thermal ALD of Ru on Ru(0001) from Ru(cymene)(chd), then O2, then NH3, doses: 10 Pa for 2 s then 100 Pa for 10 s then 100 Pa for 10 s, with 5 s purges, chd: 1,3-cyclohexadiene, cymene: p-cymene; a mean-field microkinetic model on r²SCAN+rVV10//rev-vdW-DF2 (worse than guessing on published processes) (remark: this model missed its lab check; the model has no sink for the precursor's carbon, so any that stays limits growth; self-limited growth, with solid RuO2 favoured); net per-cycle Ru growth at 300 °C 1.9 atoms/nm²